With HSE06 hybrid DFT, we obtain for a Pb-for-Ca substitution in monocalcium aluminate (space group P2₁/m, monoclinic) (1 in 4) a calculated widest gap near the Fermi level of 5.208 eV and a calculated gap between filled and empty levels of 5.208 eV.
With DFT (PBEsol), we obtain for the (010) CuAl₂Se₃I surface (space group Cm, monoclinic) (5.8 Å film) an ionization potential of 4.93 eV.
Calculations on Zr substituting for Hf (12-fold site) in Hf6GeAs2 (space group P31m) (1 in 18) with DFT (PBEsol) yield a density of states within about 0.4 eV of the Fermi level of 0.462 states/eV per atom.
With DFT (PBEsol), we obtain for the (101) surface of CaLaCo4As4 (space group P4/mmm) (11.1 Å film) a surface energy of 1.21 J/m2.